Calculated properties

1. the reactant complex of the gas-phase ligand exchange SnCl2 + SiH(CH3)3 → SnHCl + SiCl(CH3)3, singlet: ωB97X-D3(BJ) scissile Sn–Cl bond distance 2.38 Å, Mayer bond index of the Sn-Cl bond that the reaction cleaves 0.91, scissile Si–H bond distance 1.53 Å, Mayer bond index of the Si-H bond that the reaction cleaves 0.73, Sn–H distance (bond formed in the reaction) 2.25 Å, Mayer bond order of the Sn–H bond formed in the reaction 0.19